{"compound": "RuGa2", "space_group": "Fddd", "method": "r2SCAN", "static dielectric constant": 62.9}
{"compound": "MgTe", "space_group": "P42/mnm", "method": "r2SCAN and r2SCAN+rVV10", "static dielectric constant": 7.0, "expt.": "MgTe (β, wurtzite, P63mc): static permittivity = 6.1"}
{"compound": "Sr2TmRuO6", "space_group": "P21/c", "method": "r2SCAN and HSE06", "static dielectric constant": 21.7}
{"compound": "CaAl2O4", "space_group": "P63", "method": "r2SCAN", "static dielectric constant": 9.0}
{"compound": "LaScGe2O7", "space_group": "C2", "method": "r2SCAN", "static dielectric constant": 12.4}
{"compound": "MgCd4O5", "space_group": "I-4", "method": "r2SCAN", "static dielectric constant": 9.9}
{"compound": "BaTiOF4", "space_group": "Pbcm", "method": "r2SCAN", "static dielectric constant": 15.6}
{"compound": "AgMgPt2O6", "space_group": "Cmmm", "method": "r2SCAN and HSE06", "static dielectric constant": 11.5}
{"compound": "Cs2S2O8", "space_group": "P21/c", "method": "r2SCAN", "static dielectric constant": 5.5}
{"compound": "Sm2ReO5", "space_group": "P4/n", "method": "r2SCAN", "static dielectric constant": 18.1}
{"compound": "calcite-type ScBO3", "method": "r2SCAN", "static dielectric constant": 13.1}
{"compound": "AgIn4AlSe8", "space_group": "P-42m", "method": "r2SCAN and r2SCAN+rVV10", "static dielectric constant": 10.6}
{"compound": "NaAlTe2", "space_group": "I4/mcm", "method": "r2SCAN and r2SCAN+rVV10", "static dielectric constant": 14.4}
{"compound": "AgBiW2O8", "space_group": "I-4", "method": "r2SCAN", "static dielectric constant": 39.2}
{"compound": "Bi2O2(SeO4)", "space_group": "Ccce", "method": "r2SCAN", "static dielectric constant": 47.0}
{"compound": "wurtzite BeS", "method": "r2SCAN", "static dielectric constant": 7.0}